Computed values

Within DFT-HSE06, neutral antisite tellurium on the sulfur sublattice in ordered CdS0.5Te0.5 (I-42d) (40-atom supercell, referenced to the pure elements) is found to have an E_f of 0.45 eV.

Within r²SCAN-L, a neutral antimony monovacancy (site 2 of 4) in ordered GaAs0.125Sb0.875 (Amm2) (32-atom supercell, referenced to the pure elements) (remark: doubtful: it includes the strain energy of another functional's geometry) is found to have an E_f of 2.80 eV.

A neutral N vacancy (site 2 of 2) in Ti8CN4 (R-3m) (26-atom cell, from the pure elements) was studied in PET-OMat-S (machine-learned potential), where its E_f equals 4.30 eV.

Within AM05, neutral antisite aluminum on the lanthanum sublattice in Al3Pd4La2Si (P-4m2) (30-atom supercell, referenced to the pure elements) (remark: doubtful: it includes the strain energy of another functional's geometry) is found to have an E_f of 3.06 eV.

A neutral selenium monovacancy in ordered In0.5Ga0.5Se0.25Te0.75 (P3m1) (32-atom supercell, referenced to the pure elements) was studied in PET-OMat-S+D3(BJ) (machine-learned potential), where its E_f equals 2.47 eV.

Within MACE-MPA-0 (machine-learned potential), a neutral Ge vacancy in Ca2Zn2SiGe (P-6m2) (24-atom cell, from the pure elements) is found to have an E_f of 1.89 eV.

A neutral In vacancy (12-fold site) in ScAuIn5 (P4/mmm) (28-atom cell, from the pure elements) was studied in r²SCAN+SOC (remark: doubtful: it includes the strain energy of another functional's geometry), where its E_f equals 0.05 eV.

A neutral oxygen monovacancy (3-fold site) in lithium manganese phosphate (Cmcm) (28-atom supercell, referenced to the pure elements) was studied in DFT-r2SCAN (remark: not the ground state), where its E_f equals 4.92 eV.

A neutral gold monovacancy (site 1 of 2) in In2Au4Pd (Cmmm) (28-atom supercell, referenced to the pure elements) was studied in DFT-HSE06 (remark: doubtful: it includes the strain energy of another functional's geometry), where its E_f equals 0.66 eV.

Within DFT-r2SCAN, a neutral oxygen interstitial in AlPd2ScSr (I-4m2) (25-atom supercell, referenced to the pure elements) is found to have an E_f of -3.99 eV.

Within PET-OMAD-S (machine-learned potential), a neutral palladium monovacancy (site 2 of 4) in Pd9TaMg2 (P4/mmm) (24-atom supercell, referenced to the pure elements) is found to have an E_f of 1.32 eV.

Within DFT-r2SCAN, a neutral chlorine monovacancy in CdScCsCl6 (P312) (27-atom supercell, referenced to the pure elements) (remark: doubtful: the cell's symmetry or starting geometry may have kept it from a lower structure) is found to have an E_f of 4.09 eV.

Within rev-vdW-DF2, a neutral molybdenum monovacancy (next to 6 Te) in ordered W0.25Mo0.75SSe0.5Te0.5 (P3m1) (36-atom supercell, referenced to the pure elements) is found to have an E_f of 2.27 eV.

A neutral tungsten monovacancy in Mo5W2Nb (I4/mmm) (32-atom supercell, referenced to the pure elements) was studied in r²SCAN+D3(BJ), where its E_f equals 4.25 eV.

A neutral copper monovacancy in Mn2Cu2Ca3As4 (P-3m1) (33-atom supercell, referenced to the pure elements) was studied in MACE-MPA-0 (machine-learned potential), where its E_f equals 0.34 eV.

Within DFT-PBEsol, a neutral As vacancy (site 3 of 4) in In7P2As4Sb (P1) (42-atom cell, from the pure elements) (remark: doubtful) is found to have an E_f of 2.28 eV.

A neutral carbon monovacancy (next to 2 Hf and 4 Ti) in ordered Hf0.5Ti1.5C (P-3m1) (36-atom supercell, referenced to the pure elements) was studied in r²SCAN+SOC (remark: doubtful: it includes the strain energy of another functional's geometry), where its E_f equals 2.80 eV.

Within PET-OMat-S (machine-learned potential), a neutral copper interstitial in AuRbC2 (P4/mmm) (32-atom supercell, referenced to the pure elements) is found to have an E_f of 0.76 eV.

Within DFT-PBEsol, a neutral Zn-on-Zr antisite in Zr2Zn3 (P4/mbm) (30-atom cell, Zr-rich) is found to have an E_f of 1.93 eV.

Within DFT-r2SCAN, neutral antisite tungsten on the molybdenum sublattice in Mo2W5Ta (Pbam) (32-atom supercell, referenced to the pure elements) is found to have an E_f of 0.06 eV.

Within DFT-PBEsol, a neutral silver monovacancy in AgCsSiAs2 (C2/m) (30-atom supercell, referenced to the pure elements) is found to have an E_f of 0.74 eV.

A neutral native vanadium interstitial in Al2VCl8 (C2/c) (44-atom supercell, referenced to the pure elements) was studied in r²SCAN+rVV10 (remark: doubtful: it includes the strain energy of another functional's geometry), where its E_f equals 3.70 eV.

Within DFT-r2SCAN, a neutral titanium monovacancy (site 2 of 2) in Ti2HfCr3N6 (P3m1) (48-atom supercell, referenced to the pure elements) is found to have an E_f of 3.13 eV.

Within MACE-MPA-0 (machine-learned potential), a neutral O interstitial in PbC4O4 (I41/amd) (36-atom cell, from the pure elements) is found to have an E_f of 1.64 eV.

A neutral titanium monovacancy (next to 3 As, 3 Ga and 2 Ti) in Ga3Ti10As3 (P-62m) (48-atom supercell, referenced to the pure elements) was studied in DFT-r2SCAN, where its E_f equals 2.21 eV.

Within MACE-MPA-0 (machine-learned potential), a neutral oxygen monovacancy (site 4 of 5) in NbAlLu2O7 (Cm) (33-atom supercell, referenced to the pure elements) is found to have an E_f of 6.06 eV.

Within DFT-r2SCAN, neutral antisite rhodium on the nickel sublattice (next to 4 Nb, 4 Ni and 4 Rh) in Ni3Rh3Nb2 (Pmmm) (32-atom supercell, referenced to the pure elements) is found to have an E_f of -0.38 eV.

Within HSE06+D3(BJ), a neutral tellurium monovacancy (site 2 of 2) in ordered WS1.5Te0.5 (P3m1) (36-atom supercell, referenced to the pure elements) (remark: doubtful: it includes the strain energy of another functional's geometry) is found to have an E_f of 2.37 eV.

A neutral vanadium monovacancy in NiV3Ta2 (R-3m) (24-atom supercell, referenced to the pure elements) was studied in SevenNet-0 (machine-learned potential), where its E_f equals 1.91 eV.

A neutral K vacancy in KNa2AsI6 (R3) (40-atom cell, from the pure elements) was studied in DFT (LDA) (remark: doubtful: it includes the strain energy of another functional's geometry), where its E_f equals 4.04 eV.

Within SevenNet-0 (machine-learned potential), a neutral hydrogen interstitial in Al3Ca4Si (Pmm2) (32-atom supercell, referenced to the pure elements) is found to have an E_f of -0.87 eV.

A neutral tellurium monovacancy (next to 1 Hg and 3 Mg) in ordered Mg0.25Cd0.5Hg0.25Te (P3m1) (32-atom supercell, referenced to the pure elements) was studied in MACE-MPA-0 (machine-learned potential), where its E_f equals 1.96 eV.